First-principles data

Hf$_{2}$IrPtSi$_{2}$ in #26, neutral Si interstitial, 24-atom cell / DFT-r2SCAN / displacement d$_{max}$ of the most displaced host atom: 0.414 Å
willemite-II Si3N4 in I-43d, neutral N interstitial, 28-atom cell / DFT-PBEsol / displacement d$_{max}$ of the most displaced host atom: 0.913 Å
ZrO$_{2}$ in #137, neutral Zr interstitial, 24-atom cell / DFT-PBEsol / displacement d$_{max}$ of the most displaced host atom: 0.206 Å
Mg5In in P-62m, neutral In interstitial, 36-atom cell / DFT-PBEsol / displacement d$_{max}$ of the most displaced host atom: 2.607 Å
HfSnSiGeO$_{8}$ in #119, neutral O vacancy (3-fold site), 24-atom cell / DFT-r2SCAN / displacement d$_{max}$ of the most displaced host atom: 0.381 Å
B$_{5}$P$_{3}$As$_{2}$ in #160, neutral Li interstitial, 40-atom cell / DFT-r2SCAN / displacement d$_{max}$ of the most displaced host atom: 0.056 Å
ZrNbC$_{2}$ in #166, neutral N interstitial, 28-atom cell / DFT-PBE / displacement d$_{max}$ of the most displaced host atom: 0.182 Å
K$_{5}$Te$_{3}$ in #87, neutral Li interstitial, 32-atom cell / DFT-PBE / displacement d$_{max}$ of the most displaced host atom: 0.546 Å
CdZrSb2 (cadmium zirconium antimonide) in P3m1, #156, neutral Sb_i, cell size N_atoms = 36 / DFT-PBE / displacement d$_{max}$ of the most displaced host atom: 0.373 Å
Si3C2Ge in P21, neutral Ge-on-Si antisite (site 2 of 3), 24-atom cell / DFT-r2SCAN / displacement d$_{max}$ of the most displaced host atom: 0.083 Å
Zn$_{4}$GeSiO$_{8}$ in #82, neutral Zn interstitial, 28-atom cell / DFT-PBEsol / displacement d$_{max}$ of the most displaced host atom: 1.208 Å
wurtzite CdO, neutral H interstitial, 36-atom cell / DFT-PBEsol / displacement d$_{max}$ of the most displaced host atom: 0.850 Å
wurtzite ZnSe in #186, neutral Cu interstitial, 36-atom cell / DFT-PBE / displacement d$_{max}$ of the most displaced host atom: 0.121 Å
GeC7 in P-43m, neutral H interstitial, 64-atom cell / DFT-PBE / displacement d$_{max}$ of the most displaced host atom: 0.466 Å
Ti2IrPdSi4 in Pm, neutral Si interstitial, 32-atom cell / DFT-r2SCAN / displacement d$_{max}$ of the most displaced host atom: 1.227 Å
Ge in #166, neutral O interstitial, under +1.6% of biaxial strain in the (111) plane, 32-atom cell / DFT-PBE / displacement d$_{max}$ of the most displaced host atom: 0.446 Å
MnO in #166, neutral Li interstitial, 28-atom cell / DFT-PBE / displacement d$_{max}$ of the most displaced host atom: 0.436 Å
Cu3VSe4 in P-43m, neutral Se interstitial, 32-atom cell / DFT-r2SCAN / displacement d$_{max}$ of the most displaced host atom: 1.082 Å
AlIn3P4 in P-43m, neutral Li interstitial, 32-atom cell / DFT-PBE / displacement d$_{max}$ of the most displaced host atom: 0.075 Å
Sn2GeSiO8 in Cmmm, neutral H interstitial, 24-atom cell / DFT-PBE / displacement d$_{max}$ of the most displaced host atom: 0.289 Å
ordered Hf$_{0.75}$Zr$_{0.25}$N in #47, neutral C interstitial, 32-atom cell / DFT-r2SCAN / displacement d$_{max}$ of the most displaced host atom: 1.375 Å
AlP in I-4m2, neutral H interstitial, under -2% of biaxial strain in the (001) plane, 32-atom cell / DFT-PBEsol / displacement d$_{max}$ of the most displaced host atom: 0.845 Å
Pb6SiO8 in P63mc, neutral Si interstitial, 30-atom cell / DFT-PBEsol / displacement d$_{max}$ of the most displaced host atom: 0.849 Å
ZnSnN$_{2}$ in #187, neutral Sn interstitial, 32-atom cell / DFT-PBE / displacement d$_{max}$ of the most displaced host atom: 1.882 Å